DFT results

When Ba2AlNbO6 (Fm-3m) (+2.4% uniaxial strain along [111]) is calculated with optB88-vdW, the calculated band gap is 2.89 eV.